DFT results

crystal & space group & functional & remark & reciprocal of the direction-averaged inverse hole effective mass [mₑ] \\
\hline
CsLi$_{2}$N & P1 & LDA & doubtful & 1.207 \\